Computed values

We ran a mean-field microkinetic model on optB88-vdW//rev-vdW-DF2 (worse than guessing on published processes) on a W(110) substrate under thermal ALD cycles of tungstenocene dihydride followed by O2 (doses: 10 Pa for 2 s then 100 Pa for 10 s, with 5 s purges) (remark: this model missed its lab check; the growth of metal is probably false, as such processes give oxides; the precursor already loosens a ligand as it lands; the model has no sink for the precursor's carbon, so any that stays limits growth; saturation is unsure, as dense layers rebuild the surface; no growth of W, with solid W17O47 favoured; that may be false, as this functional puts deposition too far uphill) and found that its net W atom uptake per ALD cycle at 100 °C is 0.00 atoms/nm² and its net W atom uptake per ALD cycle at 200 °C is 0.00 atoms/nm².